Computed values

As4La2Ni3Pt (space group #115); r²SCAN; Im ε_inter at ħω = 3 eV: 11; Im ε_inter at ħω = 5 eV: 8.4
Ba2PtIn7 (space group P-4m2); r²SCAN; Im ε_inter at ħω = 0.5 eV: 71; Im ε_inter at ħω = 0.75 eV: 38; Im ε_inter at ħω = 1 eV: 22; Im ε_inter at ħω = 1.25 eV: 19; Im ε_inter at ħω = 1.5 eV: 30; Im ε_inter at ħω = 2 eV: 20
Au8Ca3Si3 (space group #12); r²SCAN; Im ε_inter at ħω = 3 eV: 9.6; Im ε_inter at ħω = 5 eV: 5.9
Ga2InSn2 (space group #139); r²SCAN; Im ε_inter at ħω = 3 eV: 16; Im ε_inter at ħω = 5 eV: 2.7
Ga6Hf10N (space group #162); r²SCAN; Im ε_inter at ħω = 3 eV: 13; Im ε_inter at ħω = 5 eV: 8.8
ScHfNi2Al4 (space group Amm2); r²SCAN; Im ε_inter at ħω = 0.5 eV: 19; Im ε_inter at ħω = 0.75 eV: 21; Im ε_inter at ħω = 1 eV: 31; Im ε_inter at ħω = 1.25 eV: 38; Im ε_inter at ħω = 1.5 eV: 36; Im ε_inter at ħω = 2 eV: 21
Ca2Zn6Ge3 (space group P-62m); r²SCAN; Im ε_inter at ħω = 3 eV: 26; Im ε_inter at ħω = 5 eV: 6.9
ZrNi4Sn (space group F-43m); r²SCAN; Im ε_inter at ħω = 0.5 eV: 59; Im ε_inter at ħω = 0.75 eV: 43; Im ε_inter at ħω = 1 eV: 37; Im ε_inter at ħω = 1.25 eV: 59; Im ε_inter at ħω = 1.5 eV: 39; Im ε_inter at ħω = 2 eV: 27
MgHf4Ru5 (space group P4/mmm); r²SCAN; Im ε_inter at ħω = 0.5 eV: 31; Im ε_inter at ħω = 0.75 eV: 13; Im ε_inter at ħω = 1 eV: 12; Im ε_inter at ħω = 1.25 eV: 13; Im ε_inter at ħω = 1.5 eV: 16; Im ε_inter at ħω = 2 eV: 20
La3RhGa3Si2 (space group P-62m); r²SCAN; Im ε_inter at ħω = 0.5 eV: 11; Im ε_inter at ħω = 0.75 eV: 19; Im ε_inter at ħω = 1 eV: 21; Im ε_inter at ħω = 1.25 eV: 26; Im ε_inter at ħω = 1.5 eV: 28; Im ε_inter at ħω = 2 eV: 31
Ga2PdSr2 (space group #12); r²SCAN; Im ε_inter at ħω = 0.5 eV: 65; Im ε_inter at ħω = 0.75 eV: 45; Im ε_inter at ħω = 1 eV: 30; Im ε_inter at ħω = 1.25 eV: 23; Im ε_inter at ħω = 1.5 eV: 18; Im ε_inter at ħω = 2 eV: 13
Al12NiSc4 (space group #229); r²SCAN; Im ε_inter at ħω = 3 eV: 18; Im ε_inter at ħω = 5 eV: 11
Ca2PtSi2 (space group #127); r²SCAN; Im ε_inter at ħω = 0.5 eV: 11; Im ε_inter at ħω = 0.75 eV: 12; Im ε_inter at ħω = 1 eV: 13; Im ε_inter at ħω = 1.25 eV: 15; Im ε_inter at ħω = 1.5 eV: 16; Im ε_inter at ħω = 2 eV: 12
BiDy (space group #225); r2SCAN+rVV10; Im ε_inter at ħω = 3 eV: 13; Im ε_inter at ħω = 5 eV: 9.5
Al3Ti2V2 (space group #65); r²SCAN; Im ε_inter at ħω = 0.5 eV: 57; Im ε_inter at ħω = 0.75 eV: 44; Im ε_inter at ħω = 1 eV: 39; Im ε_inter at ħω = 1.25 eV: 31; Im ε_inter at ħω = 1.5 eV: 28; Im ε_inter at ħω = 2 eV: 24
AlIn2Mg (space group #99); r²SCAN; Im ε_inter at ħω = 3 eV: 3.9; Im ε_inter at ħω = 5 eV: 0.82